Computed values

Task: estimate the HSE06 result for the magnesium beryllium zinc telluride Mg$_2$BeZn$_2$Te$_5$ (space group I-4m2, #119).
Answer: volume per atom 29.3 Å³/atom

Task: estimate the r2SCAN result for WMn2B4 (space group Immm) (+1.5% biaxial strain in the (010) plane).
Answer: computed VBM–CBM gap 0.00 eV

Task: estimate the r2SCAN-L result for TiPt$_4$Cu intermetallic (space group F-43m, #216).
Answer: computed VBM–CBM gap 0.00 eV

Task: estimate the SevenNet-0 (machine-learned potential) result for AgBC4As4 (space group P-43m) (remark: without LO-TO splitting).
Answer: highest Γ-point phonon frequency 1531 1/cm